Simulation summary

* amorphous In3GaZn2O8 capped with amorphous HfO2, Hf atom (bonded to 5 O at 2.01 to 2.13 Å; 2.3 Å from the defect's centre; 1.0 Å into the amorphous HfO2 from the interface) at an O vacancy (charge 0; 0.4 Å into the amorphous HfO2 from the interface) in a stack: HSE06 ΔSCF (remark: atoms' shifts narrowly missed their lab check; one small model of the interface; the frozen core made Hf's shifts 21% too large in test molecules) Hf 4f binding energy shift relative to the average inside the defect-free amorphous HfO2 0.13 eV
* m-HfO2(001) on a-SiO2, Hf atom (bonded to 6 O at 2.00 to 2.18 Å; 2.3 Å from the defect's centre; 1.1 Å into the monoclinic HfO2 from the interface) at an O vacancy (charge +2; 0.6 Å into the amorphous SiO2 from the interface) in a stack: HSE06 ΔSCF (remark: atoms' shifts narrowly missed their lab check; one small model of the interface; atoms move off their sites; the frozen core made Hf's shifts 21% too large in test molecules) Hf 4f XPS peak shift on the binding-energy scale, measured from the mean position inside the defect-free monoclinic-phase HfO2 1.16 eV
* HfO2/SiO2 bilayer on (110) silicon, Hf atom (bonded to 5 O at 2.02 to 2.11 Å; 3.3 Å from the defect's centre; 3.5 Å into the amorphous HfO2 from the SiO2/HfO2 interface nearest the channel's lower face) at interstitial H (charge +1; 5.2 Å into the amorphous HfO2 from the SiO2/HfO2 interface nearest the channel's lower face) in a stack: PBEsol ΔSCF on HSE06 geometries (remark: atoms' shifts narrowly missed their lab check; one small model of the interface; includes a wider rearrangement of the stack; without the defect, a final state kept from drawing electrons into an empty level; a final state kept from drawing electrons into an empty level; the frozen core made Hf's shifts 21% too large in test molecules) Hf 4f core-level shift relative to the same atom in the defect-free structure 0.62 eV, initial-state contribution to the Hf 4f core-level shift relative to the same atom without the defect 0.72 eV, final-state component of the Hf 4f CLS vs. the same atom in the defect-free cell -0.10 eV
* wurtzite aluminum nitride (P63mc, no. 186), nearest-neighbor Hf_Al–Vac_Al pair, charge -2, atom: Hf with 5 N at 1.93 to 2.49 Å, part of the defect: PBEsol ΔSCF on r2SCAN geometries (remark: such values missed their lab check, which had only other elements; the frozen core may make Hf's shifts 10 to 20% too large) Hf 4f XPS chemical shift vs. Hf on the Al site (q = +1) -1.74 eV
* baddeleyite-type hafnium oxide, nearest-neighbor La_Hf–F_i pair, charge -2, atom: Hf with 7 O at 2.00 to 2.32 Å and 1 F at 2.24 Å, 2.2 Å from the defect: r2SCAN ΔSCF (remark: such values missed their lab check, which had only other elements; the frozen core may make Hf's shifts 10 to 20% too large) Hf 4f core-electron binding energy shift (ΔCEBE) relative to the pristine lattice -0.39 eV, Hf 4f initial-state CLS vs. defect-free bulk -0.36 eV, screening contribution to the Hf 4f binding-energy shift with respect to the pristine crystal -0.03 eV
* (100)-oriented orthorhombic Hf0.5Zr0.5O2 on amorphous SiO2, Hf atom (bonded to 7 O at 2.03 to 2.57 Å; 3.7 Å from the defect's centre; 1.0 Å into the orthorhombic Hf0.5Zr0.5O2 from the interface) at an O vacancy with added 2 H (charge +4; 0.7 Å into the amorphous SiO2 from the interface) in a stack: PBEsol ΔSCF on HSE06 geometries (remark: atoms' shifts narrowly missed their lab check; one small model of the interface; the alloy is an ordered stand-in; the passivant doesn't stay bonded at the defect; the frozen core made Hf's shifts 21% too large in test molecules) Hf 4f core-level shift relative to the same atom in the defect-free structure 1.27 eV, initial-state contribution to the Hf 4f core-level shift relative to the same atom without the defect 1.36 eV, final-state component of the Hf 4f CLS vs. the same atom in the defect-free cell -0.09 eV
* amorphous Al2O3 capped with amorphous HfO2, Hf atom (bonded to 6 O at 2.07 to 2.37 Å; 2.5 Å from the defect's centre; 3.5 Å into the amorphous HfO2 from the interface) at an O vacancy (charge -2; spin moment 2 μB; 5.1 Å into the amorphous HfO2 from the interface) in a stack: PBEsol ΔSCF on HSE06 geometries (remark: atoms' shifts narrowly missed their lab check; one small model of the interface; the mean of any spin-split line; includes a wider rearrangement of the stack; the frozen core made Hf's shifts 21% too large in test molecules) Hf 4f core-level shift relative to the same atom in the defect-free structure -1.69 eV
* beta-gallium oxide (C2/m, no. 12), nearest-neighbor Hf_Ga–Vac_Ga pair, charge -2, on the Ga site with 4 O at 1.84 to 1.87 Å, atom: Hf with 6 O at 2.04 to 2.08 Å, part of the defect: PBEsol ΔSCF on r2SCAN geometries (remark: such values missed their lab check, which had only other elements; the frozen core may make Hf's shifts 10 to 20% too large) Hf 4f XPS chemical shift vs. Hf on the Ga site (q = +1) -1.67 eV
* sapphire (alumina), nearest-neighbor Ca_Al–Hf_Al pair, charge 0, atom: Hf with 6 O at 2.01 to 2.06 Å, part of the defect: PBEsol ΔSCF on r2SCAN geometries (remark: such values missed their lab check, which had only other elements; the frozen core may make Hf's shifts 10 to 20% too large) Hf 4f XPS chemical shift vs. Hf on the Al site (q = +1) -0.68 eV
* HfZrO4 (HZO) (Pc, no. 7), nearest-neighbor Sc_Hf–Vac_O pair, polar orthorhombic phase, Hf and Zr in alternate (001) planes, charge -1, on the O site with 2 Hf at 2.13 to 2.25 Å and 2 Zr at 2.13 to 2.26 Å, atom: Hf with 6 O at 2.05 to 2.19 Å, 2.1 Å from the defect: HSE06 ΔSCF on r2SCAN geometries (remark: such values missed their lab check, which had only other elements; the frozen core may make Hf's shifts 10 to 20% too large) Hf 4f core-electron binding energy shift (ΔCEBE) relative to the pristine lattice -1.04 eV
* HfO2/SiO2 on Si0.75Ge0.25(001) strained to Si, Hf atom (bonded to 7 O at 2.07 to 2.30 Å; 4.0 Å into the amorphous HfO2 from the SiO2/HfO2 interface nearest the channel's upper face) in a stack: HSE06 ΔSCF (remark: atoms' shifts narrowly missed their lab check; one small model of the interface; the alloy is an ordered stand-in; a final state kept from drawing electrons into an empty level; the frozen core made Hf's shifts 21% too large in test molecules) Hf 4f chemical shift from the average binding energy in the bulk-like region of the amorphous HfO2 0.06 eV
* orthorhombic Hf0.5Zr0.5O2 sandwiched between two TiN(111) electrodes, Hf atom (bonded to 5 O at 2.01 to 2.20 Å and 1 Ti at 3.43 Å; 2.5 Å from the defect's centre; 2.8 Å into the orthorhombic Hf0.5Zr0.5O2 from the electrode's outer plane that the polarization points away from) at an O vacancy (1.4 Å outside the electrode's outer plane that the polarization points away from) in a stack: r2SCAN ΔSCF (remark: atoms' shifts narrowly missed their lab check; one small model of the interface; the stack's own moments are left out; without the defect, a final state screened by an electron from the metal, up to 1 eV under the poorly screened one; a final state screened by an electron from the metal, up to 1 eV under the poorly screened one; the frozen core made Hf's shifts 21% too large in test molecules) Hf 4f core-level shift relative to the same atom in the defect-free structure -0.33 eV